Calculated properties

r2SCAN+rVV10 predicts that a disordered solid solution of In0.722Bi1.278Se3 (space group R-3m, #166) has a mixing energy of 4.1 meV per atom, a regular-solution interaction parameter of 0.045 eV per shared site, a calculated density of 6.99 g/cm^3 and a volume in excess of the Vegard's law prediction of 0.5 %.